First-principles data

compound; symmetry; system; functional; remark; result; experiment
orthorhombic C2Cl4N3P; Cmcm; ε_biax = +1% in the (001) plane, all other strains zero; r2SCAN+D3(BJ); doubtful; electron effective mass 4.68 m_0; -
ScMnPt2; P4/mmm; -2.4% biaxial strain in the (001) plane; SevenNet-0 (machine-learned potential); -; "strain energy per atom 6.431 meV/atom; average in-plane stress (tensile positive) -2.944 GPa"; -
tetragonal Pt6ScZn; P4/mmm; -; HSEsol; without LO-TO splitting; maximum zone-center phonon frequency (no LO-TO splitting) 265 cm-1; -
rhombohedral LiLuS2; R-3m; -3% (0001) biaxial strain; DFT-HSE06; -; electron effective mass 0.40 m_0; -
cubic FeInMnV; F-43m; -; MS-PBEl; doubtful; net magnetization 1.07 μ_B/atom; -
rhombohedral GeLiNaO6Te; R3; -; DD-PBE0; -; "strong-absorption edge at α = 10 × 10⁴ cm⁻¹ 7.324 eV; R at 589 nm 6.407 %; refractive index n (λ = 589 nm) 1.678; imaginary refractive index (589 nm) 0.000; refractive index n (λ = 193 nm) 1.891; imaginary refractive index (193 nm) 0.000"; -
LuSbO4; I41/a; -; DFT-HSE06; doubtful; m_h* (harmonic average over directions) 1.265 m_0; -
trigonal BaBi2S6; P-31m; -; DFT-HSE06; -; calculated minimum vertical band gap 0.974 eV; -
SnPt2Se6; C2/m; -; rev-vdW-DF2; -; calculated minimum vertical band gap 0.844 eV; -
tetragonal MnS; P42/mnm; 10 GPa; r2SCANh; -; maximum local spin moment 3.717 Bohr magnetons; MnS (α, Fm-3m) at ambient pressure: ordered moment = 5 μB (for Mn, 4.2 K)
tetragonal CsSnTe2; I4/mcm; -; DFT-PBEsol; -; average DOS within approximately ±0.2 eV of the Fermi level 0.361 states/eV per atom; -
trigonal CoF6Ru; P312; -; DFT-r2SCAN; -; "mass density 4.809 g/cc; mean nearest-neighbour (NN) spacing 1.945 Å; lattice constant a 4.848 Å; unit-cell parameter c 4.649 Å; average of the 6 shortest interatomic distances from the Co site 1.981 Å"; -